Computed values

## fcc-Rh(111)/bcc-Nb(110)/fcc-Rh(111) double interface enclosing 4 atomic planes of Nb, lowest layer named first, shared in-plane supercell holding 11:9:11 surface cells, peak strain 0.4%, angle between close-packed rows across the lower interface 5°, across the upper 5°, metal on both sides oriented alike
r²SCAN results
remark: this method missed its lab check; an idealized interface; it has moments that may be an artifact
work of adhesion between the Nb and the upper Rh: 5.14 J m-2

## N-terminated rock-salt TaN(111) barrier layer of 7 atomic planes between fcc Cu(111) leads, lowest layer named first, shared in-plane supercell holding 13:9:13 surface cells, peak strain 1.5%, angle between close-packed rows across the lower interface 14°, across the upper 14°, metal on both sides oriented alike
RPBE results
remark: the same calculation in r2SCAN missed its lab check; an idealized interface; a layer is distorted or partly rebuilt; counted to the lower form of the bare face
work of adhesion of the interface between the lower Cu and the TaN layer: 0.74 J m-2
W_ad between the TaN and the upper Cu: 0.70 J m-2